First-principles data

- Fe4Rh15Ir (space group P4/mmm): r²SCAN average Fe Bader charge 0.78 e, average Rh Bader charge -0.20 e, average Ir Bader charge -0.13 e
- Pd6GaGe (space group P4/mmm): r²SCAN average Pd Bader charge -0.20 e, average Ga Bader charge 0.69 e, average Ge Bader charge 0.49 e
- cubic Laves phase LuCo$_2$ (space group Fd-3m): r²SCAN average Lu Bader charge 1.40 e, average Co Bader charge -0.70 e
- Na$_3$Ag(NO$_3$)$_4$ (space group R32): r²SCAN average Na Bader charge 0.90 e, average Ag Bader charge 0.79 e, average N Bader charge 0.91 e, average O Bader charge -0.59 e